Crystal	Method	Remark	Energy of formation from Ir(s), CH4(g), H2O(g) and H2(g) [eV]
Ir(CO)3 adsorbed on the Al/Ir-terminated IrAl(110) surface	optB88-vdW//rev-vdW-DF2	the same calculation in rev-vdW-DF2 missed its lab check	3.46